Simulation summary

| formula | space group | system | functional | remark | result |
|---|---|---|---|---|---|
| Lu₂Pd₂Pb | No. 127 | r2SCAN structure | r2SCAN with spin–orbit coupling | - | ballistic conductance per unit area across the (001) plane 0.521 ×10¹⁵ S/m²; ballistic conductance per unit area across the (100) plane 0.377 ×10¹⁵ S/m²; ballistic conductance per unit area across the (110) plane 0.373 ×10¹⁵ S/m²; ballistic conductance per unit area across the (101) plane 0.546 ×10¹⁵ S/m²; ballistic conductance per unit area across the (111) plane 0.544 ×10¹⁵ S/m² |
| vapor-phase conversion of Co(CH₂CHCH₂)(CO)₂ into CoH(CH₂CHCH₂)Cl(CO)₂ via HCl oxidative addition | - | - | ωB97M-V//ωB97X-D3(BJ) | this method missed its lab check on activation energies | activation enthalpy at 298 K relative to the separated reactants on the singlet surface 33.0 kJ/mol |
| aqueous TaO(OH)₂-OTaO(OH)₂ + HF reaction (Ta–O cleavage, Ta₂O₅ cluster model) | - | 3 further explicit waters, etchant at 1 mol/L, a path on which the metal first binds the new group | ωB97M-V/SMD//B3LYP-D4 | this method missed its lab check; the change with temperature is unreliable; the metal has fewer neighbors than in many solids, so may react far more easily than its film; the metal may hold too few waters; ωB97M-V's barriers on metals are below measured ones; forms with a further bridge, which can be much lower, were left out | Gibbs energy of activation at 80 °C taken as the largest increase from the reactants or any preceding minimum 95.0 kJ/mol; log₁₀(k_TST/s⁻¹) per bond (80 °C, [etchant] = 1 M) -1.2 |
| Si-Si bond oxidation by peracetic acid in water (Si cluster model Si(SiH₃)F₂-SiH₃) | - | 3 further explicit waters, etchant at 1 mol/L, multistep oxidation | LC-ωPBE-D3(BJ)/SMD//B3LYP-D4 | this method missed its lab check; the change with temperature is unreliable | log₁₀(k_TST/s⁻¹) per bond (80 °C, [etchant] = 1 M) 0.3 |
| gaseous Nb(O)Me | - | name: methyloxoniobium | ωB97M-V//ωB97X-D3(BJ) | the singlet is spin-contaminated, so the true gap is probably about twice this | electronic energy of the singlet state with respect to the triplet state 0.26 eV |
| gas-phase ion-pair formation e⁻ + Ti(allyl)Cl3 → TiCl3⁻ + allyl⁺ + e⁻ | - | - | B2GP-PLYP-D3(BJ)//ωB97X-D3(BJ) | not checked against measurements | thermodynamic threshold energy at 0 K 8.01 eV |
| C interstitial impurity inside a free-standing octahedral (1T) HfS₂ monolayer | - | - | r2SCAN+rVV10 | the carrier is lower when delocalised; the same atoms are lower as another defect; such values missed their lab check | charge-state transition level (−/0) referenced to the VBM 2.04 eV; charge-state transition level (−/0) under the CBM -0.41 eV; Fermi-level position of the 0/-1 charge-state transition, with the vacuum level as zero -4.67 eV |
| Cl substituting for Si at the coincidence interface of tetragonal MoSi2(110) with Ti(0001) | - | one solute atom per 0.71 nm², matched at 4:9 surface cells, rotated by 0.1°, Ti strained by 2.8% and 2.5% | DFT (PBEsol) | the same calculation in r2SCAN missed its lab check; an idealized interface, with no sites tried inside the Ti; a lower structure may exist; a lower, rearranged form isn't counted; the conductor would break within itself first | free-surface minus interface segregation energy per solute atom (Rice-Wang, negative = embrittling), with the solute on the MoSi₂ fracture surface -2.39 eV |
| gaseous WS⁻ | - | quartet, anion of: tungsten monosulfide | r2SCAN-D4//ωB97X-D3(BJ) | a ground state's spin is unsure | ΔE_elec(sextet − quartet) -0.14 eV |
| Si(100)-(2×1), with one Cl on each dimer atom | - | one impact of a neutral 50 eV Ar atom, incident at 75° from the normal, on a line that passes 1.52 Å from Cl 1.9 Å above the top and 0.90 Å from Cl 1.9 Å above the top, slab at 0 K, at the moment of the greatest force on the projectile | r2SCAN molecular dynamics | one trajectory, not a mean | force felt by the impacting particle 17.5 eV/Å; projectile–Cl nearest-neighbor distance 1.85 angstrom; signed depth of the projectile from the uppermost host atom (positive downward) -3.44 angstrom; instantaneous projectile kinetic energy 43.18 eV |
| InGaZnO₄ in the amorphous phase | - | Zn atom (with a share of the trapped electrons; neighbours O at 1.94, 2.00 and 2.36 Å; nearest metal Ga at 2.42 Å; 1.54 Å from the defect) at an O vacancy (charge 0; the missing O was bonded to 1 Ga and 3 Zn; nearest metals Ga at 1.5 Å, Zn at 1.5 Å, Zn at 2.6 Å, Zn at 2.7 Å and Ga at 3.6 Å) | LAK ΔSCF on r2SCAN geometries | not checked against measurements; a learned potential made the glass | Zn 2p core-level shift (CLS) from the mean Zn binding energy in the pristine film 0.41 eV |
| gaseous TiF3(SMe2) | - | name: (dimethyl sulfide)trifluorotitanium | ωB97M-V//ωB97X-D3(BJ) | not checked against measurements | adiabatic ionization energy 7.12 eV |
| the gas-phase dissociative electron attachment e⁻ + PtS → Pt + S⁻ | - | - | CCSD(T)//ωB97X-D3(BJ) | not checked against measurements; includes a large, rough spin-orbit shift; a ground state's spin is unsure | thermodynamic threshold energy at 0 K 1.97 eV |
| LaF₃(0001) slab | - | ligand transfer F* + In(CH3)3 → CH3* + InF(CH3)2, which hands CH3 to a top La atom (originally bonded to 9 F), 1.33 nm² cell | ωB97M-V//r2SCAN+rVV10 | r2SCAN+rVV10 missed its lab check on barriers; a higher saddle may lie on the way; no saddle was found | overall energy barrier, desorption included (largest energy rise from any state to any later state) 2.79 eV |
| nitrogen incorporated in place of oxygen in an amorphous oxide of In, Ga and Zn in the atomic ratio 2:2:1 | - | at an O site originally bonded to Ga at 1.86 Å, Ga at 1.92 Å, In at 2.17 Å, Fermi level at the conduction band minimum, against ½N2 and ½O2 | HISS | a learned potential made the glass; not checked against measurements, and a related check on crystals missed; one site in one model | charged-state formation energy (q = +1) 6.47 eV; charged-state formation energy (q = -1) 3.39 eV |
| Si₀.₅Ge₀.₅(100) fully covered by OH–Si–Ge–H dimers, with the adsorbates on alternating sides of the row | - | etch step (*Ge)(*GeH)(*Si)Si(OH) + HF(g) + HF(g) → (*GeH)(*Si)SiF(OH) + *GeH + HF(g) (HF breaking the Si-Ge back bond, with a second HF as the proton's relay), at the Si that starts bonded to O at 1.66, Si at 2.36, Ge at 2.39 and Ge at 2.47 Å, whose 2.39 Å bond breaks, 1.22 nm² cell | HSE06-D3(BJ)//r2SCAN+rVV10 | its k-points omit Γ, so the gap may be too wide; one random arrangement of the alloy | calculated initial thin-slab band gap including surface states 1.89 eV; E_HOMO − E_vac of the slab before reaction -4.99 eV; vacuum-referenced lowest unoccupied eigenvalue of the slab prior to the step -3.10 eV; calculated gap between the highest occupied and lowest unoccupied levels of the thin slab at the TS, including surface states 1.95 eV; calculated post-step slab gap (thin slab, incl. surface states, free of gaseous products) 2.04 eV; highest occupied eigenvalue of the reacted slab, referenced to the vacuum level, with no gas-phase products present -5.16 eV |
| overlayer of CH on Al-terminated Al₃Ti(110) | - | 1.4 nm² cell | RPBE//rev-vdW-DF2 | not checked against measurements | mean formation energy per adsorbate at 0.7 per nm², against CH₄(g) and H₂(g) 1.65 eV; mean formation energy per adsorbate at 2.1 per nm², against CH₄(g) and H₂(g) 1.66 eV; mean formation energy per adsorbate at 4.3 per nm², against CH₄(g) and H₂(g) 1.74 eV; mean formation energy per adsorbate at 6.4 per nm², against CH₄(g) and H₂(g) 1.82 eV |
| amorphous In-Ga-Zn oxide (In:Ga:Zn = 3:2:1) | - | In atom (neighbours O at 2.03, 2.06, 2.10, 2.21 and 2.30 Å; nearest metal Ga at 3.13 Å; 2.44 Å from the defect) at an O vacancy (charge +1; the missing O was bonded to 3 In; nearest metals In at 2.1 Å, In at 2.4 Å, In at 3.2 Å, In at 3.3 Å and Ga at 3.5 Å) | r2SCAN meta-GGA | a learned potential made the glass; it may ionize in a larger cell; this form is never the stable one in HSE06 | s-orbital spin population in the atom's PAW sphere 0.018 electrons; p-orbital spin population in the atom's PAW sphere 0.007 electrons; local d spin magnetization in the PAW sphere 0.003 electrons |
| amorphous SiO₂ after drying, with 1.4 free OH/nm² and exposed, strained Si centers | - | C atom (in C3H7O; bonded to 3 H and C; one of 2 alike) of reacted iPrOH (split into C3H7O (on Si) and H (on O)), coverage 0.69 per nm² | PBEsol ΔSCF on r2SCAN+rVV10 geometries | its lab check passed, but had no case like this; one small patch, and a learned potential made the glass; the surface is metastable, as it has a lower form; other products may be lower | EB(C 1s) (adsorbate-free surface E_vac = 0, calibrated to one experimental line) 290.38 eV |
| GeH4 adsorbed on bare α-Al2O3(0001) | - | coverage 0.73 per nm², intact | r2SCAN+rVV10 | - | shortest bond from adsorbate H to surface Al 1.90 angstrom; largest-magnitude change in Ge-H bond length on adsorption (signed) 0.053 angstrom |
| second intermediate in the aqueous cleavage of the Si-N bond of Si(NHSiH3)2F-NHSiH3 (a cluster model of silicon nitride) by acid hydrolysis with H3O⁺ | - | 3 further explicit waters, etchant at 1 mol/L, associative path; at this point: adduct | B3LYP-D4/C-PCM | - | interatomic distance r(Si-N) for the bond to the departing group 1.726 angstrom; Si–O distance to the incoming group 1.709 angstrom; angle of the new bond relative to the bond to the leaving group 119 deg |
| hydroxylated m-ZrO₂(1̄11) at a bridging OH coverage of 4.5 nm⁻² | - | C atom (bonded to 3 H and N; one of 4 alike) of intact adsorbed SiMe2(NMe2)2, coverage 0.75 per nm² | r2SCAN+rVV10 | a bond of the surface opens | shortest C–H bond length 1.08 angstrom; length of the longest carbon–hydrogen bond 1.10 angstrom; interatomic distance between bonded C and N atoms 1.49 angstrom; height relative to the topmost heavy atom of the surface before adsorption 2.0 angstrom |
| In solute atom at the Σ9 (221) symmetric tilt grain boundary about the [11̄0] axis in body-centred cubic Mo | - | substituting on the most compressed Mo site, one solute atom per 0.89 nm² | r2SCAN meta-GGA | this method missed its lab check | solute segregation energy, referenced to a substitutional site in bulk Mo (negative values favour segregation) -0.28 eV |
| 4-layer stack of H-MoTe2 in AbA BcB AbA BcB stacking | - | sites lettered from the bottom, anions in capitals, doped by two symmetric gates, carriers at 300 K, atoms held fixed | rev-vdW-DF2 | not checked against measurements | fraction of holes in layer 3 from the bottom at p = 1×10¹³ cm⁻² 0.23; fraction of holes in layer 4 from the bottom at p = 1×10¹³ cm⁻² 0.26; fraction of holes in layer 1 from the bottom at p = 0.3×10¹³ cm⁻² 0.13; fraction of holes in layer 2 from the bottom at p = 0.3×10¹³ cm⁻² 0.40; fraction of holes in layer 3 from the bottom at p = 0.3×10¹³ cm⁻² 0.26; fraction of holes in layer 4 from the bottom at p = 0.3×10¹³ cm⁻² 0.20 |